Computed values

- trigonal TiMo3S6Te2 in P3m1, No. 156: rev-vdW-DF2 formation energy -0.86 eV/atom
- orthorhombic HfZrCuAgSn4 in Pmm2, No. 25: vdW-DF3-opt2 (remark: doubtful: it includes the strain energy of another functional's geometry) formation energy -0.26 eV/atom
- tetragonal Ir3Au in P4/mmm, No. 123: DFT (PBEsol) formation energy 0.18 eV/atom
- tetragonal CuCd2ScTe4 in I-42m, No. 121: DFT-LDA formation energy -0.45 eV/atom
- trigonal SnPd2Te3Se3 in P3m1, No. 156: DFT (PBEsol) (remark: doubtful: it relaxed to a cell whose proportions differ from the given one's by over 8%) formation energy -0.30 eV/atom
- Ta5Ru in Cmmm: RPA@r²SCAN formation energy -0.18 eV/atom
- orthorhombic CrRu2ZnHg in Pmmn, No. 59: DFT (PBEsol) formation energy 0.14 eV/atom
- monoclinic Cs2CdSnTeSe3 in Cm, No. 8: DFT (r2SCAN) formation energy -0.96 eV/atom
- Hf4C3O in R-3m: DFT (PBEsol) formation energy -1.43 eV/atom
- monoclinic Mg2TaO3 in C2/m, No. 12: DFT (PBEsol) (remark: doubtful: it relaxed to a cell whose proportions differ from the given one's by over 8%) formation energy -2.11 eV/atom
- Nb3Mo2Al in P4/mmm: DFT (r2SCAN) formation energy -0.19 eV/atom
- triclinic ordered FeSi4As1.5P2.5 in P1, No. 1, ordering with P1 symmetry, 47% of pairs unlike: MS0 (remark: doubtful: it includes the strain energy of another functional's geometry) formation energy -0.18 eV/atom
- tetragonal ordered HgGe0.5Si0.5P2 in I-4, No. 82: DFT (PBEsol) formation energy -0.06 eV/atom
- trigonal HgMg2S2Te in P3m1, No. 156: DFT-LDA formation energy -0.94 eV/atom
- LiVPtCd in F-43m: hybrid DFT (HSE06) formation energy -0.23 eV/atom
- monoclinic SrMg4O5 in C2/m, No. 12: DFT (PBEsol) formation energy -2.69 eV/atom
- orthorhombic SrYMg4Pt2 in Amm2, No. 38: r²SCAN+SOC (remark: doubtful: it includes the strain energy of another functional's geometry) formation energy -0.66 eV/atom
- rhombohedral InMoN2 in R-3m, No. 166: RPA@r²SCAN formation energy 0.17 eV/atom
- tetragonal VRuCoIn in P4mm, No. 99: AM05 (remark: doubtful: it includes the strain energy of another functional's geometry) formation energy -0.11 eV/atom
- YPd2Ge2 in I4/mmm: hybrid DFT (HSE06) (remark: doubtful: it includes the strain energy of another functional's geometry) formation energy -0.95 eV/atom
- VMnCoCu in Pmmm: DFT (PBEsol) (remark: doubtful) formation energy -0.04 eV/atom
- trigonal As2PTe3 in P-3m1, No. 164: MS2 (remark: doubtful: it includes the strain energy of another functional's geometry) formation energy 0.10 eV/atom
- monoclinic Li2Tl2SiS6 in Cc, No. 9: DFT (PBEsol) formation energy -0.68 eV/atom
- tetragonal CuAsSe4 in I-4, No. 82: AM05 (remark: doubtful: it includes the strain energy of another functional's geometry) formation energy 0.14 eV/atom